- AlNbO4 (aluminum niobate) in Cmmm, No. 65, (100)-oriented surface, film thickness 9.5 Å: MACE-MPA-0 (machine-learned potential) surface energy σ 1.59 J m-2
- In4Al3GaAs4Sb4 in R3m: GGA-PBE enthalpy of formation -0.22 eV atom⁻¹